DFT results

With B3LYP-D4/C-PCM with 12 explicit outer waters, we obtain for aqueous [Mg(C5H7O2)(OH)(H2O)3] (octahedral, singlet, ligand bound by 2 carbonyl O; ligand, in any protonation state: acetylacetonate) a mean Mg–O=C bond length of 2.072 Å, a mean bond length ⟨Mg–OH⟩ of 2.026 Å, a mean bond length ⟨Mg–O_w⟩ of 2.126 Å, a total number of HBs donated to the outer solvating waters of 6 and a number of HOH···solute hydrogen bonds from the outer waters of 5.